Crystal; Space group; Case; Functional; Remark; Result
MoSi2-type Ti2Pd; -; uniaxial strain ε = -1.5% along [100]; PBEsol; without LO-TO splitting; highest-frequency Γ mode without LO–TO splitting 319 cm⁻¹
SrMgSb; I4/mmm, No. 139; at p = 8 GPa; PBEsol+D3; -; V/N 24.4 Å^3/atom
Sc2TeSe; R3m, No. 160; -; PBEsol; -; "DOS near E_F (about ±0.2 eV) 0.257 states/eV per atom; mean Fermi velocity ⟨v_F⟩ 2.637 10⁵ m/s; G_Hill 48.34 GPa; polycrystalline Young's modulus (Hill) 121.1 GPa; structural energy difference relative to the P63/mmc form 35.52 meV per atom; polycrystalline Poisson's ratio ν (Hill average) 0.253"
HfZr3O; Pm-3m; -; PBEsol; -; "polycrystalline Poisson's ratio ν (Hill average) 0.281; polycrystalline P-wave velocity 5.244 km s⁻¹; polycrystalline transverse sound velocity 2.893 km s⁻¹; elastic Debye temperature θ_D 365.9 K"
BiInSb2Se6; R3m, No. 160; -; r²SCAN+D3(BJ); -; V/N 27.1 Å^3/atom
ZrV3C2N2; Pmmm, No. 47; -; r2SCAN; -; ΔE_f -0.96 eV per atom
CrRh2Sn; I4/mmm, No. 139; uniaxial strain ε = +1% along [110]; r2SCAN; -; avg. transverse strain ε_T -0.272 %
Ca2ZnAl6; C2/m; -; PBEsol; -; "lowest zone-center optical phonon frequency (negative if imaginary) 91.38 cm⁻¹; electron-phonon coupling strength λ 0.369; electron mean free path at room temperature 9.244 nm"
Sc2MoGa3; R-3m, No. 166; -; PBEsol+DMFT; -; "largest local d moment surviving at long times in the paramagnet 0.187 Bohr magnetons; largest instantaneous d-electron local moment 1.787 Bohr magnetons; effective mass enhancement 1.054"
AgAlSe2; R-3m; on the lattice of AgAlS2; r2SCAN; doubtful: two programs disagree under PBEsol; optical anisotropy Δn (n_e − n_o) 0.213
Pt4Pd6LiAu; I4/mmm; -; MACE-MPA-0 (machine-learned potential); -; bulk modulus K 160 GPa
SrCaS2O8; P-3m1, No. 164; -; LMBJ; -; computed band gap 7.95 eV
MnOsAl; P4/nmm; +2% uniaxial strain along [100]; PBEsol+SOC; -; computed band gap 0.00 eV
Mn2FePb; P4/mmm; -; r2SCAN; doubtful; lowest zone-center optical phonon frequency (negative if imaginary) 93.98 cm⁻¹
Nb2TaMo; Fm-3m, No. 225; -; MS0; -; V/N 17.0 Å^3/atom
PtAg3; Pm-3m, No. 221; uniaxial strain ε = +1% along [111]; r²SCAN+SOC; -; "DOS near E_F (about ±0.2 eV) 0.302 states/eV per atom; mean Fermi velocity ⟨v_F⟩ 8.955 10⁵ m/s; energy relative to the unstrained structure 0.764 meV per atom; uniaxial normal stress (compression negative) 1.484 GPa"
CsKSeS; P3m1, No. 156; -; MACE-MPA-0 (machine-learned potential); -; "G_Hill 7.83 GPa; polycrystalline Young's modulus (Hill) 19.73 GPa; stiffness matrix element C11 27.74 GPa; stiffness matrix element C12 13.15 GPa; stiffness matrix element C13 6.20 GPa; stiffness matrix element C33 20.19 GPa"
Hg3ZnSe4; I-42m, No. 121; -; MS-B86bl; -; V/N 28.1 Å^3/atom
BaMgB2O5; C2, No. 5; -0.5% equibiaxial strain in (100); SevenNet-0+D3(BJ) (machine-learned potential); -; V/N 13.1 Å^3/atom
InAl3Sb4; Pmm2, No. 25; uniaxial strain ε = -0.8% along [100]; PBEsol+D3; -; V/N 30.1 Å^3/atom
Ag4Al; Immm, No. 71; at p = 15 GPa; GAM; without LO-TO splitting; highest-frequency Γ mode without LO–TO splitting 290 cm⁻¹
AlNb2GaSb2; P-4m2, No. 115; -; PET-OMat-S (machine-learned potential); -; V/N 19.7 Å^3/atom
Y2CrN; C2/m, No. 12; -; MACE-MPA-0 (machine-learned potential); -; highest zone-center phonon frequency of the computed cell 394.9 cm⁻¹
ScTiAuGa; P4mm, No. 99; -; HSE06; without LO-TO splitting; highest-frequency Γ mode without LO–TO splitting 228 cm⁻¹